DFT results

rev-vdW-DF2 predicts that CuO<sub>2</sub>Pb (P4mm, tetragonal) (remark: doubtful) has a density of states within about 0.2 eV of the Fermi level of 0.274 states/eV per atom.

r²SCAN+D3(BJ) gives Bi<sub>2</sub>Te (P4/nmm, tetragonal) (at a pressure of 2 GPa) a density of states within about 0.2 eV of the Fermi level of 0.521 states/eV per atom.

RPBE gives Nb3Mo2CN4 (Amm2) (+1.5% biaxial strain in the (001) plane) a density of states within about 0.2 eV of the Fermi level of 0.228 states/eV per atom, an energy relative to the unstrained cell of 10.44 meV/atom and a mean in-plane stress, positive in tension of 10.21 GPa.

PBEsol predicts that CoNiSi<sub>4</sub> (P4/mmm, tetragonal) (under biaxial strain of -4.5% in the (001) plane, other dimensions fixed) has a density of states within about 0.2 eV of the Fermi level of 0.169 states/eV per atom, an energy relative to the unstrained cell of 73.23 meV/atom and a mean in-plane stress, positive in tension of -23.10 GPa.

PBEsol gives TaNbC2 (P4/mmm) a density of states within about 0.2 eV of the Fermi level of 0.335 states/eV per atom and a mean Fermi velocity of 8.674 10⁵ m/s.

revPBE predicts that AlB2-type titanium diboride (P6/mmm, hexagonal) has a density of states within about 0.2 eV of the Fermi level of 0.130 states/eV per atom.

PBE predicts that a freestanding sheet of P<sub>2</sub>S<sub>6</sub>TiV (isotropic in-plane strain of -0.8%) (remark: doubtful) has a density of states within about 0.2 eV of the Fermi level of 0.311 states/eV per atom, a spin polarisation near the Fermi level of -99.83 % and a largest spin moment on one atom of 1.723 μB.

PBE gives AuCuNi<sub>4</sub>Sn<sub>2</sub> (R-3m, rhombohedral) a density of states within about 0.2 eV of the Fermi level of 0.508 states/eV per atom.

PBEsol gives CaCo<sub>2</sub>Ge<sub>2</sub> (I4/mmm, tetragonal) a density of states within about 0.2 eV of the Fermi level of 0.448 states/eV per atom, a Drude plasma energy (mean over directions) of 3.763 eV, a Drude plasma energy (in the basal plane) of 3.316 eV, a Drude plasma energy (along c) of 4.527 eV, a resistivity times mean free path, ρλ (mean over directions) of 16.72 10⁻¹⁶ Ω m² and a resistivity times mean free path, ρλ (in the basal plane) of 19.27 10⁻¹⁶ Ω m².

LDA gives C<sub>2</sub>MnV (P-6m2, hexagonal) (-1% [0001] uniaxial strain) a density of states within about 0.2 eV of the Fermi level of 0.365 states/eV per atom, a mean Fermi velocity of 2.394 10⁵ m/s, an energy relative to the unstrained cell of 2.063 meV/atom and a uniaxial stress, positive in tension of -7.196 GPa.

LDA predicts that NiSi<sub>4</sub>Ta (F222, orthorhombic) has a density of states within about 0.2 eV of the Fermi level of 0.666 states/eV per atom.

PBEsol gives Cd<sub>5</sub>Se<sub>4</sub>Te (C2/m, monoclinic) (at a pressure of 0.5 GPa) a density of states within about 0.2 eV of the Fermi level of 0.228 states/eV per atom.